Simulation summary

rev-vdW-DF2 gives the CH3CCH + O → CH2CCH + OH reaction with all species adsorbed on W(110) (remark: this method missed its lab check) an activation energy Ea (reference: reactants adsorbed separately) of 1.71 eV.
transition-state theory on HSE06-D3(BJ)//r2SCAN+rVV10 predicts that the reaction Mo(CO)6 → Mo(CO)5* + CO on SiO2(101) (α-cristobalite, 4.9 surface Cl/nm²) (1.63 nm² cell, gas at 10 Pa) (remark: r2SCAN+rVV10 missed its lab check on sticking probabilities) has an Arrhenius parameter Ea for the rate constant from the adsorbed state at 250 °C of 1.47 eV, a log10 of the forward rate constant from the adsorbed state (s⁻¹) at 250 °C of -0.2, a log10 of the rate constant of the reverse reaction in s⁻¹ at 250 °C of 10.2 and a log10 of the reactive sticking probability at 250 °C of -12.9.
RPBE predicts that Cl replacing Sc at the Σ11(113)[1-10] symmetric tilt GB of L1_2-Al3Sc (one solute atom per 1.11 nm²) (remark: not checked against measurements; a lower, rearranged form isn't counted) has a Rice-Wang embrittlement energy per solute atom, signed negative for embrittlers and positive for cohesion enhancers, solute at its lowest-energy site on either fracture surface of -2.53 eV.
RPBE ΔSCF on r2SCAN+rVV10 geometries predicts that a C atom (in C6H13S; bonded to 2 H and 2 C; C-C 1.52 Å; one of 3 alike) of reacted HexSH (split into C6H13S (on Mo) and H (on Mo)) on O-covered Mo(110) (0.50 ML, threefold sites, 2×1) (coverage 0.89 per nm²) (remark: its lab check passed, but had no case like this; other products may be lower) has an EB(C 1s) (EF = 0, calibrated to one experimental line) of 284.39 eV.